First-principles data

At the r²SCAN level, MnBO3 (C2/c) shows a bulk modulus K of 162 GPa.
According to r²SCAN, He(i) in ordered Hf0.2Zr0.8N (I4/m) has a binding energy (BE) of one additional He atom of -3.98 eV, a relaxation volume of one He interstitial of 5.2 Å³ and a Δμ_tot of the cell upon incorporation of a single He atom of 0.00 Bohr magnetons.
At the r²SCAN level, the (10-17) surface of Sc5AsSe4 (R-3m) shows an electron work function of 2.94 eV.
According to r²SCAN, MnCo (Pm-3m) has a ΔH_f of -0.12 eV per atom.
According to HSE, Bi8WSb3S16Br4 (P-1) has a calculated E_g of 0.41 eV.
According to r²SCAN, SrPtSi3 (I4mm) has a shear modulus G of 58 GPa and a Young's modulus of 148 GPa.
According to r2SCAN0, ordered Ba0.25Sr5.75ZrO8 (Cmmm) has a calculated E_g of 6.13 eV.
At the the study of adsorption in HSE06 (starting from r2SCAN's structures) level, the BaWO4(010) surface (P2_1/c) shows an OH adsorption energy (HSE06) of 2.14 eV.